Simulation summary

According to r²SCAN, W at the Ga position in luzonite-type Ga$_{0.75}$Al$_{0.25}$As (chemically ordered alloy) (remark: this charge state isn't settled) has a Bader charge of the W atom (defect charge 0) of 0.88 e.